Simulation summary

Calculations on rhombohedral FrCeTe2 (space group #166) with r2SCAN+rVV10 shifted to the HSE06 gap yield a refractive index in the long-wavelength limit of 2.28, an electronic part of the relative permittivity (ε_el) of 5.21, a RI at 589 nm of 2.43, a double refraction at long wavelengths of 0.077, a 589 nm birefringence of 0.112 and a direct optical absorption onset E_onset at 1 μm⁻¹ of 3.40 eV.

With r2SCAN shifted to the HSE06 gap, we obtain for monoclinic NaBiO2 (space group #15) a refractive index in the long-wavelength limit of 2.21, an electronic part of the relative permittivity (ε_el) of 4.87, a RI at 589 nm of 2.35, a double refraction at long wavelengths of 0.124, a 589 nm birefringence of 0.145 and a direct optical absorption onset E_onset at 1 μm⁻¹ of 2.69 eV.